PBEsol on r2SCAN geometries predicts that Ag impurity in ZrN (#225) (rich limits set by the pure elements or spontaneous vacancies, ignoring other compounds) (remark: the same calculation in r2SCAN missed its lab check) has an activation energy for Zr-vacancy-mediated diffusion at equilibrium under Zr-rich conditions, referenced to the most stable site of 6.54 eV, an equilibrium activation energy for diffusion by the N vacancy mechanism, relative to its most stable site (Zr-rich limit) of 3.26 eV, an equilibrium activation energy for diffusion by the Zr vacancy mechanism, relative to its most stable site (N-rich limit) of 3.38 eV and an activation energy for N-vacancy-mediated diffusion at equilibrium under N-rich conditions, referenced to the most stable site of 11.98 eV.
r2SCAN+rVV10 predicts that an adatom of Ti on free-standing monolayer GaSe (remark: such values missed their lab check) has a trap level E$_t$ − E$_v$ (2+/+) of 0.10 eV, a trap depth E$_c$ − E$_t$ (2+/+) of 2.49 eV and a charge-state transition energy E(+2/+1) on the absolute vacuum scale of -5.99 eV.
transition-state theory on ωB97M-V//r2SCAN+rVV10 predicts that the reaction O-H* + Ru(chd)(CO)3 → O-Ru(CO)3(chd·H)* (Ru(chd)(CO)3 = tricarbonyl(1,3-cyclohexadiene)ruthenium) on amorphous SiO$_2$ with a methylated surface, used as a model of SiOCH, having 2.8 Si-CH$_3$ and 1.4 OH per square nanometer (1.45 nm² cell, gas at 10 Pa) (remark: r2SCAN+rVV10 missed its lab check on sticking probabilities; one patch of a glass that a learned potential made; the slab may have a lower form) has an Arrhenius activation energy E$_a$ with the adsorbed state as initial state, T = 250 °C of 1.21 eV, a log10 of the rate constant from the adsorbed state in s⁻¹ at 250 °C of 0.1, a common logarithm of the rate coefficient for the reverse process (per second) at 250 °C of 3.8 and a log₁₀ of the forward reaction rate per surface site (s⁻¹) at 250 °C, back reaction ignored of -8.4.
ωB97X-D3(BJ) gives gaseous Ta(OMe)3⁻ (doublet, anion of: trimethoxotantalum) (remark: the ion is at best metastable) a vibrational zero-point energy of 3.338 eV.
HSE gives Ge migration by the interstitial mechanism in zinc-blende GaAs (F-43m) (path: the lowest for long-range travel, charge +2) (remark: the same calculation in r2SCAN missed its lab check) a lowest eigenvalue of the saddle-point elastic dipole tensor relative to the orientation-averaged ground state (positive for lattice expansion) of -1.0 eV, a ΔP$_2$ (ΔP$_1$ ≤ ΔP$_2$ ≤ ΔP$_3$), principal values of the saddle-point elastic dipole minus the orientation-averaged ground-state dipole, positive = expansive of 2.0 eV and a max. principal value of the migration dipole tensor, transition state minus orientational average of the ground state (> 0 for expansion) of 11.1 eV.
r²SCAN predicts that glide on (110) with slip vector 1/2[1-11] in RhAl (#221) has a Burgers vector magnitude of the slip of 2.580 Å.
r²SCAN predicts that an O atom (bonded to 1 Ga and 2 Zn; 3.32 Å from the defect) at interstitial H (charge +1; as a hydroxyl; nearest metals Zn at 2.3 Å, Ga at 2.5 Å, In at 2.6 Å, Zn at 2.8 Å and In at 2.9 Å) in low-density non-crystalline InGaZnO$_4$ (mass density 5.53 g/cm³) (remark: not checked against measurements; a learned potential made the glass; without the cell's charged background, about 0.2 eV higher per unit of positive charge; with the core hole its sign may differ) has an initial-state contribution to the O 1s binding energy shift from the average over O atoms in the defect-free film of -0.39 eV and an initial-state ΔBE(O 1s) vs. the same atom without the defect of 0.13 eV.
transition-state theory on optB88-vdW//r2SCAN+rVV10 predicts that (dimethylamino)trimethylsilane adsorbed on bare Cu(110) surface (1.08 nm² cell) (remark: not checked against measurements) has a k$_B$ T² d ln k$_{des}$/dT for molecular desorption at 250 °C of 0.97 eV, a lg(k$_{des}$/s⁻¹), molecular desorption, T = 150 °C of 6.5, a lg(k$_{des}$/s⁻¹), molecular desorption, T = 250 °C of 8.8, a lg(k$_{des}$/s⁻¹), molecular desorption, T = 350 °C of 10.2 and a lg(k$_{des}$/s⁻¹), molecular desorption, T = 450 °C of 11.3.
harmonic transition-state theory on rev-vdW-DF2 predicts that CH$_3$Cl* dissociation to CH$_3$* + Cl* at the (111) surface of iridium (remark: this method missed its lab check on barriers; a stray imaginary mode, so a lower structure may lie near; the program warned about an electronic state) has a log₁₀ of the forward rate constant k$_f$ (s⁻¹) at 200 °C of 2.1, a log₁₀ of the forward rate constant k$_f$ (s⁻¹) at 300 °C of 4.1, a log₁₀ of the forward rate constant k$_f$ (s⁻¹) at 400 °C of 5.5, a log10 of the backward rate constant in site⁻¹ s⁻¹ at 300 °C and unit coverages of -4.7 and a log10 of the fraction of gas-phase collisions with the surface that lead to reaction at 300 °C of -6.6.
rev-vdW-DF2 gives subsurface interstitial O under the Ni/Si-terminated NiSi(111) surface (axes b < a < c, the most weakly bound atom of an adsorbed layer of 5.2 O atoms/nm² (4 per cell), with the others left on the surface, most stable site 2.15 to 4.3 Å deep) (remark: the layer reconstructs the surface, and other reconstructions may be lower) a smallest of the three oxygen vibration frequencies in the rigid-lattice approximation of 360 cm-1, a middle of the three vibrational frequencies of O (host atoms fixed) of 417 cm-1 and a frozen-host frequency of the hardest of the three vibrational modes of the oxygen atom of 539 cm-1.
HSE gives substitutional mercury in cubic diamond (C) (in its lowest form at each charge) a lowest diagonal component of the elastic dipole tensor in its principal axes, for charge state -1 and a Fermi level at the valence band edge (positive if it swells the crystal) of 40.5 eV, an intermediate principal component of the defect elastic dipole in charge state -1, Fermi energy at the valence-band maximum, positive for a defect that expands the host of 54.6 eV and a highest elastic dipole principal value for the defect with charge -1, Fermi level at the top of the valence band (expansion positive) of 54.6 eV.
r2SCAN-D4//ωB97X-D3(BJ) gives the gas-phase dissociative ionization e⁻ + SrF → Sr + F⁺ + 2 e⁻ (remark: not checked against measurements) an E$_{th}$ (thermochemical, 0 K) of 23.39 eV.
PBE0-D3(BJ) on r2SCAN+rVV10 geometries gives the reaction La-O + H2O → La-OH + H-O of one molecule with one La-O bond in vitreous La$_2$Si$_2$O$_7$ (at one 2.64 Å bond picked as typical, with the attacked La bonded to 8 O, and the leaving O to 1 Si and 3 La at angles of 94°, 98° and 113° to the bond) (remark: not checked against measurements; a learned potential made the glass; other bonds change too; the search is unsure in glasses with a metal) an energy of the molecular precursor state relative to the gas-phase molecule plus the empty glass of -0.86 eV.
r2SCAN with HSE06 band edges predicts that vanadium on the beryllium site in wurtzite BeO (#186) (remark: such peaks were too low in GaN; this method missed its lab check on levels) has a peak emission energy E$_{em}$ for hole capture at charge 0 (if radiative) of 4.21 eV.
r2SCAN+rVV10 gives a vacuum-separated Hf$_{0.5}$Zr$_{0.5}$O$_2$ (001) slab containing 2 cation planes and constructed from the tetragonal structure (space group P42/nmc) (indexed on a 3.6 × 3.6 × 5.2 Å cell, Hf and Zr in alternate planes, with 2 × (O replaced by 2 F) on each face per 26 Å² cell) (remark: not checked against measurements; the film left that phase as it relaxed, and what it became depends on the search) a layer-averaged cation Bader charge (cation layer 1 from the surface, mean of top and bottom) of 2.78 e.
r2SCAN+rVV10 gives isolated Cu atom on a suspended pristine 1T-TiS$_2$ monolayer (where it lands) (remark: this method missed its lab check) a normal distance to the central plane of the 2D layer of 1.95 Å.
rev-vdW-DF2//r2SCAN+rVV10 predicts that CO on fluorinated m-ZrO$_2$(-111), surface F density 18.0 × 10¹⁴ cm⁻² (coverage 0.75 per nm², intact) (remark: not checked against measurements; the surface is metastable, as it has a lower form) has an adsorption energy (negative if bound) of -0.29 eV.
harmonic transition-state theory on RPBE//rev-vdW-DF2 predicts that BHOC(CH$_3$)(CHC(CH$_3$)(O))* → BH* + acac* on Rh(211) (acac: acetylacetonate) (remark: a bond is so stretched that an adsorbate may be little more than its pieces; further bonds break past the saddle) has a log₁₀ of the forward rate constant k$_f$ (s⁻¹) at 200 °C of 6.5, a log₁₀ of the forward rate constant k$_f$ (s⁻¹) at 300 °C of 7.6 and a log₁₀ of the forward rate constant k$_f$ (s⁻¹) at 400 °C of 8.4.
r2SCAN+rVV10//rev-vdW-DF2 gives cyclo[C(C(C)(CH3))CHCHC(CH3)CHCH] adsorbed on Ru(0001) (remark: the same calculation in rev-vdW-DF2 missed its lab check) an E$_{form}$ using CH$_4$ gas and H$_2$ gas as references of 7.70 eV.
B3LYP-D4/C-PCM gives the fifth transition state in the aqueous cleavage of the Si-N bond of Si(OSiH3)(NH2)2-NHSiH3 (a cluster model of silicon oxynitride) by HF with H3O⁺ (3 further explicit waters, etchant at 1 mol/L, its parts already together, associative path; at this point: 2 H transfers) a distance between the central Si and the leaving N of 1.842 Å and an abs(ν$_{imag}$) of 689 cm-1.
r²SCAN gives zinc on the titanium site in rutile TiO$_2$ (charge 0) an avg. Bader charge (5 O sites, 2.0 Å from defect center) of -1.15 e, a QTAIM charge of a single Ti atom 2.9 Å away from the defect centre of 2.35 e, a QTAIM charge of a single O atom 2.9 Å away from the defect centre of -0.63 e, a QTAIM charge of a single Ti atom 3.1 Å away from the defect centre of 2.33 e, an avg. Bader charge (2 O sites, 3.3 Å from defect center) of -1.18 e and an avg. Bader charge (2 Ti sites, 3.4 Å from defect center) of 2.34 e.
LAK + Boltzmann transport with a constant mean free path predicts that LaAuSb (#194) (r2SCAN structure) (remark: the same calculation in r2SCAN missed its lab check; without dispersion, so weakly bound layers or chains may lie too far apart; its Fermi surface is small, so slight doping could change this greatly) has an apparent carrier concentration from the magnitude of the mean Hall coefficient at 295 K of 0.0857 ×10²² cm⁻³ and a Hall mobility per nm of mean free path at 295 K of 1.73 cm²/(V s).
r²SCAN gives Ti$_2$InC (#194) (remark: not checked against measurements) a S$_F$, summed over both spins of 15.4 Å⁻², a ⟨v$_F$⟩ of 5.32 ×10⁵ m/s and a N(E$_F$) of 0.280 states/(eV atom).
transition-state theory on r2SCAN+rVV10 predicts that the reaction [C2H3O2]* + Mo(PhEt)2 → [C2H3O2]Mo(PhEt)* + PhEt (Mo(PhEt)2 = bis(ethylbenzene)molybdenum) at a full inhibitor layer of acetic acid (bound by AcOH → C2H3O2* + ½ H2; 5.6 per nm²), less one molecule per cell, on bare TiN(100) surface (1.78 nm² cell, gas at 10 Pa) (remark: not checked against measurements; from a constrained structure, not a true saddle; with estimated vibrations) has a lg(A/s⁻¹) for the forward reaction of the adsorbed reactant, T = 250 °C of 12.8 and a log10 of the rate constant from the adsorbed state in s⁻¹ at 250 °C of -19.3.